DFT results

| crystal | symmetry | theory | remark | average volume per atom [Å^3/atom] |
|---|---|---|---|---|
| RbMnBi | P4/nmm | LDA | not the ground state | 31 |